Calculated properties

## β-Si3N4(0001) with 6.0 Si-H and 6.0 NH per nm², recoil ejection of H from the surface, T = 0 K, cell area A = 1.50 nm², outward recoil ⊥ surface, outermost H bound to 1 surface Si
PBEsol on r²SCAN geometries results
remark: not checked against measurements
ΔE for removal of neutral H to infinity (all atoms frozen): 4.07 eV

## α-quartz silica, carbon substituting for silicon next to nitrogen substituting for oxygen, charge 0, spin 1/2, about C1 symmetry, nucleus: O with 2 Si at 1.62 Å, 2.71 Å from the atom with the most spin
DD-PBE0 on HSE06 geometries results
a_iso(¹⁷O): -1.62 MHz
¹⁷O anisotropic HFCC A_aniso (A∥ = A_iso + 2A_aniso): -0.90 MHz
¹⁷O CQ: -5.84 MHz
net spin within the atom's Voronoi cell: 0.003 electrons